Task: estimate the MACE-MPA-0 (machine-learned potential) result for RbHg4P3 (R-3m, rhombohedral) (remark: without LO-TO splitting).
Answer: highest optical phonon frequency at Γ 227 cm-1

Task: estimate the PET-OMat-S (machine-learned potential) result for Pt2NiCu5 (C2/m) (remark: without LO-TO splitting).
Answer: highest optical phonon frequency at Γ 253 cm-1

Q: What does DFT (PBEsol) give for Cd7Cu (Cmmm, orthorhombic) (remark: without LO-TO splitting)?
A: The highest optical phonon frequency at Γ is 161 cm-1.

Task: estimate the DFT (PBEsol) result for GaIn3AlN5 (Imm2) (remark: without LO-TO splitting).
Answer: highest optical phonon frequency at Γ 669 cm-1

Task: estimate the r2SCAN+D3(BJ) result for C6H4N2Se (P21/c, monoclinic) (remark: without LO-TO splitting).
Answer: highest optical phonon frequency at Γ 3204 cm-1

Task: estimate the SevenNet-l3i5 (machine-learned potential) result for CaPbMo2O8 (I-4, tetragonal) (remark: without LO-TO splitting).
Answer: highest optical phonon frequency at Γ 831 cm-1

Task: estimate the PET-MAD-S 1.6+D3(BJ) (machine-learned potential) result for IFCl2 (P-1, triclinic) (remark: without LO-TO splitting).
Answer: highest optical phonon frequency at Γ 520 cm-1

Q: What does PET-OMAD-S+D3(BJ) (machine-learned potential) give for Ca3In3Sn2VO14 (P321, trigonal) (remark: without LO-TO splitting)?
A: The highest optical phonon frequency at Γ is 695 cm-1.